Calculated properties

1. Rb2CuHgF6 [I4/mmm]: r2SCAN shifted to the HSE06 gap RI (long-wavelength limit) 1.61, electronic dielectric constant 2.60, refractive index at 589 nm 1.64, birefringence in the long-wavelength limit 0.065, 589 nm birefringence 0.085, Abbe number Vd 22
2. C10H21NO7Zn [P-1, no. 2]: r2SCAN+rVV10 shifted to the HSE06 gap RI (long-wavelength limit) 1.59, electronic dielectric constant 2.52, refractive index at 589 nm 1.60, birefringence in the long-wavelength limit 0.093, 589 nm birefringence 0.098, Abbe number Vd 68
3. In2SiSe3 [P-1]: r2SCAN+rVV10 shifted to the HSE06 gap RI (long-wavelength limit) 3.21, electronic dielectric constant 10.3, refractive index at 589 nm 3.73, birefringence in the long-wavelength limit 0.445, 589 nm birefringence 0.342, direct absorption onset at α = 1 μm⁻¹ 1.18 eV
4. PbCPH6Cl3 [Pm, no. 6]: r2SCAN shifted to the HSE06 gap + SOC RI (long-wavelength limit) 1.99, electronic dielectric constant 3.97, refractive index at 589 nm 2.18, birefringence in the long-wavelength limit 0.073, 589 nm birefringence 0.109, direct absorption onset at α = 1 μm⁻¹ 2.09 eV
5. RbBaBiO4 [I4mm, no. 107]: r2SCAN shifted to the HSE06 gap RI (long-wavelength limit) 2.04, electronic dielectric constant 4.18, refractive index at 589 nm 2.15, birefringence in the long-wavelength limit 0.097, 589 nm birefringence 0.107, direct absorption onset at α = 1 μm⁻¹ 2.87 eV
6. Ba3Pt2ZrO9 [P63/mmc]: r2SCAN shifted to the HSE06 gap RI (long-wavelength limit) 2.20, electronic dielectric constant 4.85, refractive index at 589 nm 2.27, birefringence in the long-wavelength limit 0.081, 589 nm birefringence 0.094, Abbe number Vd 25
7. Cu3(PO4)2 [R3, no. 146]: r2SCAN shifted to the HSE06 gap RI (long-wavelength limit) 1.85, electronic dielectric constant 3.41, refractive index at 589 nm 1.91, birefringence in the long-wavelength limit 0.050, 589 nm birefringence 0.060, Abbe number Vd 15
8. AgIn2SbO6 [R3, no. 146]: r2SCAN shifted to the HSE06 gap RI (long-wavelength limit) 2.04, electronic dielectric constant 4.15, refractive index at 589 nm 2.10, birefringence in the long-wavelength limit 0.035, 589 nm birefringence 0.005, direct absorption onset at α = 1 μm⁻¹ 1.71 eV
9. C14H12O3 [P-1, no. 2]: r2SCAN+rVV10 shifted to the HSE06 gap RI (long-wavelength limit) 1.75, electronic dielectric constant 3.07, refractive index at 589 nm 1.80, birefringence in the long-wavelength limit 0.246, 589 nm birefringence 0.276, Abbe number Vd 21
10. CaPb(CO3)2 [R-3, no. 148]: r2SCAN shifted to the HSE06 gap + SOC RI (long-wavelength limit) 1.80, electronic dielectric constant 3.25, refractive index at 589 nm 1.84, birefringence in the long-wavelength limit 0.183, 589 nm birefringence 0.197, Abbe number Vd 31
11. Cs2ThW3O12 [R-3m, no. 166]: r2SCAN shifted to the HSE06 gap + SOC RI (long-wavelength limit) 2.11, electronic dielectric constant 4.46, refractive index at 589 nm 2.20, birefringence in the long-wavelength limit 0.056, 589 nm birefringence 0.057, Abbe number Vd 17
12. C8H19AlCl2N2 [P2_1, no. 4]: r2SCAN+rVV10 shifted to the HSE06 gap RI (long-wavelength limit) 1.60, electronic dielectric constant 2.55, refractive index at 589 nm 1.61, birefringence in the long-wavelength limit 0.013, 589 nm birefringence 0.015, Abbe number Vd 59
13. V4O3F9 [P1, no. 1]: r2SCAN+U shifted to the HSE06 gap RI (long-wavelength limit) 1.92, electronic dielectric constant 3.69, refractive index at 589 nm 2.08, birefringence in the long-wavelength limit 0.199, 589 nm birefringence 0.228, direct absorption onset at α = 1 μm⁻¹ 2.52 eV
14. RbUO3Br [P21/m]: r2SCAN shifted to the HSE06 gap RI (long-wavelength limit) 1.86, electronic dielectric constant 3.45, refractive index at 589 nm 1.92, birefringence in the long-wavelength limit 0.076, 589 nm birefringence 0.123, Abbe number Vd 18
15. Pb3(XeF2)11(PF6)6 [C2/m, no. 12]: r2SCAN+rVV10 shifted to the HSE06 gap RI (long-wavelength limit) 1.63, electronic dielectric constant 2.66, refractive index at 589 nm 1.66, birefringence in the long-wavelength limit 0.067, 589 nm birefringence 0.078, Abbe number Vd 28
16. Li2HfTiIr2Sn2 [P-4m2, no. 115]: r2SCAN shifted to the HSE06 gap RI (long-wavelength limit) 3.88, electronic dielectric constant 15.0, refractive index at 589 nm 4.93, birefringence in the long-wavelength limit 0.018, 589 nm birefringence 0.197, direct absorption onset at α = 1 μm⁻¹ 2.16 eV